When an O vacancy holding one H (charge 0; as H on metal; the missing O was bonded to 1 Ga and 2 Zn; nearest metals Zn at 1.9 Å, Ga at 1.9 Å, Zn at 2.2 Å, Ga at 2.8 Å and Zn at 2.9 Å) in amorphous InGaZnO4 (a-InGaZnO4) is calculated with hybrid DFT (HSE06) (remark: not checked against measurements; a learned potential made the glass; the structure isn't a minimum in HSE06), the energy with respect to the mean of the two adjacent charge states (positive means this state is never stable) is 1.63 eV. We ran hybrid DFT (HSE06) on an O vacancy (charge +1; the missing O was bonded to 1 In and 2 Ga; nearest metals Ga at 1.7 Å, Ga at 2.2 Å, In at 2.2 Å, In at 3.2 Å and Ga at 3.2 Å) in amorphous ternary oxide containing indium and gallium in a mole ratio of 3 to 1 (remark: not checked against measurements; a learned potential made the glass) and found that its energy with respect to the mean of the two adjacent charge states (positive means this state is never stable) is 1.01 eV. When an O vacancy with one H 6.0 Å away (charge 0; as H on metal; the missing O was bonded to 1 In and 2 Ga; the metals nearest to the vacant site are In at 2.0 Å, Zn at 2.2 Å, Ga at 2.5 Å, Ga at 3.0 Å and In at 3.1 Å) in amorphous mixed oxide of indium, gallium and zinc in the atomic proportions 2:3:1 is calculated with hybrid DFT (HSE06) (remark: not checked against measurements; a learned potential made the glass), the energy with respect to the mean of the two adjacent charge states (positive means this state is never stable) is 0.56 eV. We ran hybrid DFT (HSE06) on interstitial H (charge 0; as H on metal; nearest metals Ga at 1.8 Å, Ga at 1.9 Å, Ga at 2.4 Å, Ga at 2.9 Å and Ga at 3.0 Å) in amorphous Ga2O3 (a-Ga2O3) (remark: not checked against measurements; a learned potential made the glass; the structure isn't a minimum in HSE06) and found that its E(q) − ½[E(q−1) + E(q+1)], positive when this form is never stable, hydride only at -1 is 2.37 eV. We ran hybrid DFT (HSE06) on an O vacancy with one H 2.7 Å away (charge 0; as H on metal; the missing O was bonded to 2 In and 2 Ga; the metals nearest to the vacant site are In at 1.9 Å, Ga at 2.1 Å, In at 2.2 Å, Ga at 2.5 Å and Ga at 3.6 Å) in amorphous ternary oxide containing indium and gallium in a mole ratio of 2 to 1 (remark: not checked against measurements; a learned potential made the glass) and found that its energy with respect to the mean of the two adjacent charge states (positive means this state is never stable) is 1.66 eV. When interstitial H (charge 0; as H on metal; nearest metals Zn at 1.7 Å, In at 2.5 Å, Zn at 3.1 Å, In at 3.1 Å and In at 3.3 Å) in amorphous mixed oxide of indium, gallium and zinc in the atomic proportions 5:1:6 is calculated with hybrid DFT (HSE06) (remark: not checked against measurements; a learned potential made the glass; the structure isn't a minimum in HSE06), the E(q) − ½[E(q−1) + E(q+1)], positive when this form is never stable, hydride only at -1 is 1.99 eV. We ran hybrid DFT (HSE06) on an O vacancy holding one H (charge 0; as H on metal; the missing O was bonded to 2 Ga and 1 Zn; nearest metals Ga at 1.7 Å, Ga at 1.9 Å, Zn at 2.0 Å, Zn at 3.1 Å and Ga at 3.3 Å) in amorphous ternary oxide containing gallium and zinc in a mole ratio of 2 to 1 (remark: not checked against measurements; a learned potential made the glass; it may ionize in a larger cell) and found that its energy with respect to the mean of the two adjacent charge states (positive means this state is never stable) is 0.31 eV. When an O vacancy (charge +1; the missing O was bonded to 3 Ga; nearest metals Ga at 1.6 Å, Ga at 1.8 Å, Ga at 2.1 Å, In at 3.1 Å and Ga at 3.6 Å) in amorphous ternary oxide containing indium and gallium in a mole ratio of 1 to 2 is calculated with hybrid DFT (HSE06) (remark: not checked against measurements; a learned potential made the glass; it may ionize in a larger cell), the energy with respect to the mean of the two adjacent charge states (positive means this state is never stable) is 1.75 eV. When an O vacancy (charge +1; the missing O was bonded to 2 In and 1 Ga; nearest metals In at 2.1 Å, In at 2.3 Å, Ga at 3.3 Å, In at 3.4 Å and In at 3.6 Å) in amorphous ternary oxide containing indium and gallium in a mole ratio of 1 to 1 is calculated with hybrid DFT (HSE06) (remark: not checked against measurements; a learned potential made the glass; it may ionize in a larger cell), the energy with respect to the mean of the two adjacent charge states (positive means this state is never stable) is 1.11 eV. When an O vacancy (charge +1; the missing O was bonded to 1 Ga and 3 Zn; nearest metals Ga at 1.7 Å, Zn at 1.8 Å, Zn at 2.6 Å, Zn at 2.6 Å and Zn at 3.5 Å) in amorphous ternary oxide containing gallium and zinc in a mole ratio of 1 to 2 is calculated with hybrid DFT (HSE06) (remark: not checked against measurements; a learned potential made the glass), the energy with respect to the mean of the two adjacent charge states (positive means this state is never stable) is 0.81 eV.